Within rev-vdW-DF2, the band of the bend of OH bonded to Si (mixed with the Si-O stretch of OH bonded to Si; motion of the slab's own bonds; the lower in wavenumber of 2 such; one mode per cell) at the reacting site after the step O-SiMe3* + [AlMe2(OiPr)]2 → O-Al2Me3(OiPr)2* + SiMe4 (earlier: SiMe3(NMe2) binds at O-H and loses NMe2 as HNMe2) on alpha-cristobalite SiO2 (101) surface carrying 4.9 × 10¹⁴ single silanols/cm² (supercell cross-section 1.6 nm²) (remark: such values missed their lab check in r2SCAN+rVV10; the product may have lower forms) is found to have a harm. freq. of 865 cm^-1. Within PBEsol, C grain-boundary diffusion in the Σ = 11 (113)[1-10] symmetric tilt GB of FCC Ir (remark: the same calculation in r2SCAN missed its lab check) is found to have an excess energy of C on a substitutional site over the most favorable C configuration there of 0.80 eV and an energy penalty for interstitial occupancy by C relative to its most stable state there of 0.00 eV. An O atom (bonded to 1 In and 2 Ga; 3.00 Å from the defect) at an O vacancy (charge 0; the missing O was bonded to 2 In and 1 Ga; nearest metals In at 1.8 Å, Ga at 1.8 Å, In at 2.5 Å, Ga at 3.6 Å and Ga at 3.6 Å) in In-Ga-O in the amorphous phase (In:Ga at. ratio 1:2) was studied in r2SCAN (remark: such values missed their lab check; a learned potential made the glass), where its C_Q (e²qQ/h) of ¹⁷O equals 6.32 MHz and its electric field gradient asymmetry parameter equals 0.40. the reaction Rh(Me-amd)(CO)2* → Rh(Me-amd)(CO)* + CO* on Rh(111) precovered with 15.9 Zn per nm² (1.57 nm² cell, Me-amd: N,N'-dimethylacetamidinate) was studied in rev-vdW-DF2 (remark: the barrier may be too high, as the path starts above the reactants' lowest state), where its d(Rh–C) at the transition state for the bond being cleaved equals 2.87 Å, its absolute value of the transition-state imaginary frequency, frozen slab equals 61 cm^-1, its net charge on the adsorbate at the saddle point (Bader partitioning) equals -0.68 e and its ZPE(TS) − ZPE(reactant state) equals -0.05 eV. Within RPBE ΔSCF on r²SCAN+rVV10 geometries, a C atom (in C5H4; bonded to H and 2 C, and to 2 Mo of the surface; one of 2 alike) of the adsorbed product of the step C5H5* → C5H4* + H* (earlier: Cp is adsorbed alone) on Mo(110) (clean surface) (coverage = 0.89/nm2) (remark: not checked against measurements; the product may have lower forms) is found to have a core-level C 1s binding-energy shift (relative to C bonded to H and 2 C in gaseous CpH, C-C 1.35 to 1.46 Å, after adding the adsorbate-free surface's work function) of -1.15 eV. Within r²SCAN on HSE06 geometries, a complex of a F-for-O substitution and an O vacancy in alpha-quartz GeO2 (q = 0, S = 1/2, approximately C1 symmetry) (remark: this charge is never the stable one) is found to have a summed spin population Σρ(F) of 0.01 electrons, a summed spin population Σρ(Ge) of 0.60 electrons and a summed spin population Σρ(O) of 0.39 electrons. The band of the rock of NH2 bonded to Si (mixed with the antisymmetric Si-N stretch of NH bonded to two Si; 2 modes per cell) at the reacting site before the step N-H* + SiH3(NiPr2) → N-SiH3* + HNiPr2 on β-Si3N4(0001) covered with NH2 (6.0 nm⁻²) and NH (6.0 nm⁻²) (supercell cross-section 1.5 nm²) was studied in r²SCAN+rVV10 (remark: such values missed their lab check in r2SCAN+rVV10; less sure, as it couples to atoms that were held), where its harmonic wavenumber of the lowest mode in the band equals 883 cm^-1 and its upper end of the band's harmonic frequency range equals 890 cm^-1. A Zn atom (bonded to 4 O at 1.90 to 2.29 Å) in amorphous multicomponent oxide with In, Ga and Zn cations in a mole ratio of 3:1:1 (quenched, defect-free, sample ID 7) was studied in r²SCAN with semicore states (remark: such values missed their lab check; a learned potential made the glass), where its C_Q (e²qQ/h) of ⁶⁷Zn equals 38.8 MHz. The band of the bend of SiH bonded to three Si (4 modes per cell) at the reacting site after the step SiH3CH3(g) → SiH2CH3* + H* (at two bonded surface atoms (bare Si and bare Si)) on otherwise hydrogen-covered silicon (110) face (supercell cross-section 1.3 nm²) was studied in r²SCAN+rVV10 (remark: not checked against measurements; the product may have lower forms), where its IIR per cell (E ⊥ surface) equals 2.4 km/mol. Within DD-PBE0 on HSE06 geometries, a complex of a Nb-for-Hf substitution and a F interstitial defect in m-HfO2 (charge -2, spin 1, about C1 symmetry, nucleus: Hf with 7 O at 2.01 to 2.27 Å, 3.37 Å from the atom with the most spin) is found to have a N↑ − N↓ in the atom's Voronoi cell of 0.006 electrons. the homogeneous gas-phase protolytic reaction between Hf(CH3O)2(NH2)2 and NH3 producing Hf(CH3O)(NH2)3 and CH3OH was studied in PW6B95-D3(BJ)//ωB97X-D3(BJ) (remark: the same calculation in ωB97M-V missed its lab check on transition metals' reaction enthalpies), where its reaction enthalpy ΔHr (298 K) equals 75.3 kJ/mol. The recoil ejection of F from the surface of initially bare α-Al2O3(0001), then modified (added HF: 0.7 per nm²) (kick along the outward normal to the F atom, which has 1 F-Al bond to the surface and is outermost, 1.37 nm² cell at 0 K) was studied in r²SCAN molecular dynamics (remark: not checked against measurements; the fragment may still share charge with the slab where its flight was stopped), where its outward E_kin of F after escape (estimate for 8.389 eV recoil) equals 0.38 eV. perovskite (BaTiO3)_8 containing 1 Ba-site Sr and 1 Ti-site Hf (one special quasirandom structure, stress-free) was studied in HSE06 on r²SCAN+rVV10 geometries (remark: not checked against measurements), where its excess energy over a mechanical mixture of 0.875 perovskite BaTiO3 and 0.125 perovskite SrHfO3 equals -9.9 meV per formula unit. A W-for-Al substitution in Al2SbAs [P-4m2] (alloy with an ordered atomic arrangement) was studied in r²SCAN+rVV10 with HSE06 band edges (remark: such peaks were too low in GaN), where its emission peak energy for radiative hole capture in charge state 0 equals 0.71 eV. An O atom (bonded to 1 In and 2 Ga; 3.72 Å from the defect) (the lower in coupling of 2 such) at interstitial H (charge -1; as a hydroxyl; nearest metals In at 2.4 Å, Ga at 2.6 Å, In at 2.8 Å, Ga at 3.1 Å and Ga at 3.3 Å) in In-Ga-O in the amorphous phase (In:Ga at. ratio 1:1) was studied in LAK on r²SCAN geometries (remark: such values missed their lab check; a learned potential made the glass; metals trap two of the electrons, and in HSE06 such forms are almost never as stable as charge +1), where its C_Q (e²qQ/h) of ¹⁷O equals 3.82 MHz. Interstitial As in 4H-SiC [P63mc] was studied in r²SCAN with HSE06 band edges (remark: a lower state may be missing; the guest may have taken a host atom's site; such peaks were too low in GaN), where its free-to-bound emission peak (radiative electron capture, initial q = +2) equals 1.59 eV. Within HISS, a Zn-for-Si substitution in zinc-blende SiGe (atomically ordered alloy, net magnetization 1 μB/cell (q = -1), 0 μB/cell (q = -2)) (remark: from an extrapolated curve; such values missed their lab check) is found to have an energy released on relaxing charge state -1 from the equilibrium geometry of charge state -2 to its own of 0.16 eV and a Huang–Rhys factor for lattice relaxation after the charge-state change -2 → -1, evaluated in charge state -1 of 8.2. Within ωB97X-D3(BJ), gaseous Sc(Me-amd)2(NH2NH) (Me-amd: N,N'-dimethylacetamidinate) is found to have a net dipole moment of 1.69 D. Within binary-encounter-Bethe (BEB) theory on G0W0 levels//ωB97X-D3(BJ), gaseous Mg(SiH3)2 (name: bis(silyl)magnesium) (remark: not checked against measurements) is found to have a total electron-impact ionization cross section Q_ion(70 eV) of 13.2 Å², a total electron-impact ionization cross section Q_ion(100 eV) of 11.8 Å², a total electron-impact ionization cross section Q_ion(200 eV) of 8.40 Å², a total electron-impact ionization cross section Q_ion(500 eV) of 4.52 Å² and a total electron-impact ionization cross section Q_ion(1000 eV) of 2.65 Å². A complex of a La-for-Zr substitution and a W-for-Hf substitution in HfZrO4 [Pc] (ordered alloy, lowest-energy configuration for each charge state) was studied in r2SCAN (remark: not checked against measurements), where its relaxation volume in charge state -1 with the Fermi level at the valence band maximum equals 11.6 Å^3 and its trace of the relaxation volume tensor for q = -1, EF at the CBM equals 9.6 Å^3. Within r2SCAN, an O atom (bonded to 2 In and 1 Zn; 3.02 Å from the defect) at an O vacancy holding one H (charge +1; as H on metal; the missing O was bonded to 3 In and 1 Zn; nearest metals In at 2.1 Å, In at 2.2 Å, In at 2.5 Å, Zn at 2.7 Å and In at 3.6 Å) in In-Zn-O in the amorphous phase (In:Zn at. ratio 2:1) (remark: such values missed their lab check; a learned potential made the glass; includes a lasting rearrangement of the glass) is found to have a C_Q (e²qQ/h) of ¹⁷O of 4.85 MHz and an electric field gradient asymmetry parameter of 0.46. Within RPBE on rescaled r²SCAN geometries, an unsupported 1.12-nm-thick nanosheet with (111) faces, made of RuAl [Pm-3m] (13 atomic planes, Al termination on each side, ordered F adsorption on the top surface at 6.5 atoms nm⁻²) (remark: not checked against measurements) is found to have an E_ads per F atom (vs. ½ F2, negative = exothermic, ZPE excluded) of -3.83 eV. An O atom (bonded to 2 In and 1 Ga; 2.80 Å from the defect) at an O vacancy holding one H (charge +1; as H on metal; the missing O was bonded to 1 In, 1 Ga and 2 Zn; nearest metals Zn at 1.9 Å, Zn at 2.0 Å, Ga at 2.1 Å, In at 2.4 Å and In at 3.3 Å) in amorphous In-Ga-Zn oxide (In:Ga:Zn = 2:3:1) was studied in r2SCAN (remark: not checked against measurements; a learned potential made the glass; without the cell's charged background, about 0.2 eV higher per unit of positive charge; with the core hole its sign may differ), where its initial-state O 1s core-level binding energy shift relative to the O average in the defect-free film equals -0.22 eV and its ΔEB(O 1s, initial state) with respect to the same site in the defect-free cell equals 0.16 eV. a wurtzite Al0.67Sc0.33N(0001) film sandwiched between two Mo(110) electrodes under short-circuit boundary conditions (8 cation planes thick, ordered alloy with zigzag chains of the rarer cation, bcc Mo strained to fit the film, single domain, with 1/3 O added for each outermost cation at its top interface, polarized away from the top interface) was studied in HSE06 band edges on the r²SCAN+rVV10 line-up (remark: this method missed its lab check; an interface reacted), where its Φn (P pointing away from the interface) equals 1.74 eV, its n-type SBH (polarization into the interface) equals 1.74 eV, its hole Schottky barrier height with polarization pointing away from the interface equals 2.49 eV and its p-type SBH (polarization into the interface) equals 2.48 eV. An Al atom (bonded to 3 O at 1.75 to 1.77 Å and 1 N at 1.88 Å; bonded to the added N; 1.8 Å into the amorphous Al2O3 from the interface) at an O vacancy with 2 N in place of 2 O beside it (charge +3; spin moment 1 μB; 0.5 Å into the amorphous Al2O3 from the interface) in a stack of a-Al2O3 on a-InGaZnO4 was studied in PBEsol ΔSCF on HSE06 geometries (remark: atoms' shifts narrowly missed their lab check; one small model of the interface; the mean of any spin-split line; includes a wider rearrangement of the stack; an unsure alignment; atoms move off their sites; the frozen core made Al's shifts 12% off in test molecules), where its Al 2p chemical shift from the average binding energy in the bulk-like region of the amorphous Al2O3 in the absence of the defect equals 0.55 eV. Mg at the (11-24)[1-100] symmetric tilt grain boundary of hcp Ru (energetically preferred site, 0.65 nm² of boundary area per solute atom) was studied in r2SCAN, where its distance from the Mg solute to the nearest Ru atom equals 2.79 Å, its net Bader charge of the Mg solute equals 1.59 e and its V_Voronoi of the Mg solute equals 16.3 Å^3. Within PBEsol, Ta_Co at the Si-terminated CoSi2(111)/β-Si3N4(0001) coincidence interface (interfacial solute density of one atom per 0.49 nm², 4:1 surface cells in coincidence at 0°, Si3N4 side strained by -1.2% and -1.2%) (remark: the same calculation in r2SCAN missed its lab check; an idealized interface, with no sites tried inside the Si3N4; depends on the coverage, as the cell is narrow; the fracture surfaces are metastable) is found to have a solute-induced change in the work of separation per solute atom in the Rice-Wang model, solute on the CoSi2 side after fracture (negative = embrittling) of -0.22 eV. Within HISS + one-dimensional multiphonon theory with HSE06 coupling, a Cd-for-In substitution in bixbyite In2O3 (6-fold O-coordinated In site, mean distance 2.19 Å, total magnetic moment 2 μB for q = +1 and 1 μB for q = 0) (remark: the same atoms are lower as another defect; the carrier changes its orbital on the way; the host also self-traps holes; from an extrapolated curve; such values missed their lab check badly, and real capture can be far faster) is found to have a direct multiphonon-emission cross section for valence-band hole capture at room temperature, q = 0 of 7.9e-16 cm². Within r²SCAN with half a core hole, an O atom (of a hydroxyl; neighbours Ga at 1.83 Å (which has 4 O), Ga at 1.94 Å (4 O); H at 1.006 Å; 1.01 Å from the defect) at interstitial H (charge +1; as a hydroxyl; nearest metals Ga at 2.3 Å, Ga at 2.4 Å, Ga at 2.4 Å, Ga at 2.5 Å and Ga at 2.9 Å) in amorphous Ga2O3 (smeared by 1 eV, energy axis anchored to the peak position measured for ZnO) (remark: not checked against measurements; a learned potential made the glass) is found to have an O K-edge peak absorption cross section (single peak) of 1.70 Mb. Within harmonic transition-state theory on rev-vdW-DF2, the reaction NiCp(NO)* → Ni(cyclo[CCHCHCHCH])(NO)* + H* on Al/Ni-terminated NiAl(110) precovered with 4.3 C2H5 per nm² (cell cross-section 0.94 nm^2) (remark: this method missed its lab check on clean surfaces' barriers; the layer rearranges into a higher form than its reference, and a lower one may exist; the barrier may be too high, as the path starts above the reactants' lowest state; may be too fast, as any rise to the separated fragments isn't counted) is found to have a log10 of the forward rate coefficient in s⁻¹ at 200 °C of -4.2, a log10 of the forward rate coefficient in s⁻¹ at 300 °C of -1.2 and a log10 of the forward rate coefficient in s⁻¹ at 400 °C of 1.0. the Ru(0001)/w-Al0.67Sc0.33N(0001)/Ru(0001) junction in short circuit (8 cation planes thick, ordered alloy with zigzag chains of the rarer cation, hcp Ru strained to fit the film, abrupt single-domain model, with 1/3 N added for each outermost cation at its top interface, polarized toward the top interface) was studied in r²SCAN+rVV10 (remark: not checked against measurements), where its electric field in the film perpendicular to the interfaces (positive in the polarisation direction) equals 2.8 MV/cm. Within r²SCAN+rVV10, a C atom (bonded to 2 H and 2 C; one of 2 alike) of intact adsorbed BuSH on bare Ge(100), with buckled dimers (p(2×2)) (coverage 0.78 per nm²) is found to have a minimum bond distance r_min(C–H) of 1.09 Å, a d_max(C–H) of 1.10 Å, a smallest bond length d(C–C) of 1.52 Å, a longest C-C bond distance of 1.53 Å and a height relative to the topmost heavy atom of the surface before adsorption of 2.7 Å.